compound	space group	case	theory	remark	result	experiment
rorisite (CaFCl)	P4/nmm	-2.4% biaxial strain in the (001) plane	GW (G0W0@LDA)	-	calculated E_gap 8.81 eV	-
Mg2HgS2Te	Cm	-	PET-MAD-S 1.6 (machine-learned potential)	-	K0 48 GPa	-
MoN₂Ta₃	P3m1, #156	-3% (0001) biaxial strain	r2SCAN	-	a 2.976 Å; c 10.01 Å; ρ 14.42 g cm⁻³; average nearest-neighbor distance ⟨dNN⟩ 2.152 Å; distance from molybdenum to the closest atom in its first coordination shell 2.136 Å; longest Mo–neighbour distance in the first coordination sphere 2.136 Å	-
anhydrous copper nitroprusside (C₅CuFeN₆O)	-	-	PBEsol+U	-	magnetic moment 0.07 μB/atom	-
LiBi4Sb3O14	C2/c	-	r2SCAN+D3(BJ)	-	E_f -1.60 eV per atom	-
BeNiS₄Zn₂	I4̄2m, #121	-	PBEsol+DMFT	-	maximum PM-phase persistent d-shell moment 1.894 μB; maximum short-time (τ = 0) d-shell moment 1.934 μB	-
Co₄CuNiTi₂	P4/mmm, #123	at a pressure of 10 GPa	r2SCAN	doubtful	DOS near EF (about ±0.4 eV) 0.486 states/eV per atom; near-EF spin polarization -73.96 %; largest local spin magnetic moment μ_spin 1.081 μB	-
GaIn₃Te₄	P3m1, #156	-	PET-OMat-S+D3(BJ) (machine-learned potential)	-	C44 10.55 GPa; VRH Poisson's ratio 0.273	-
S₂Se₄TiZr₂	P3m1, #156	-	rev-vdW-DF2	-	E_f -1.38 eV per atom	-
NbPdS₆Ta	Cm, #8	-	SevenNet-l3i5 (machine-learned potential)	doubtful: it includes the strain energy of another functional's geometry	E_f -0.81 eV per atom	-
C₃N₂NbZr₄	R3̄m, #166	-	PBEsol	-	cell volume per atom 12.0 A^3/atom	-
BiCsSr	P4/nmm, #129	-	PBEsol	-	CBM effective mass 0.16 m₀	-
Pt2PdNi3	P2/m	on the lattice of Co2PdNi3	r2SCAN	-	DOS near EF (about ±0.2 eV) 1.043 states/eV per atom; near-EF spin polarization -61.84 %; largest local spin magnetic moment μ_spin 0.760 μB	-
AlCoCu₂Pt₂	Fmm2, #42	-	PET-OMat-S (machine-learned potential)	without LO-TO splitting	highest Γ-point phonon frequency 312 cm⁻¹	-
chrome carbide (Cr₃C₂)	Cmcm, #63	+2% (001) biaxial strain	HSE12	-	calculated E_gap 0.00 eV	unstrained Cr3C2 (Pnma): band gap 0 eV (metallic, no gap)
Ag₂AsS₃SeZn	P1, #1	-	r2SCAN	-	cell volume per atom 22.9 A^3/atom	-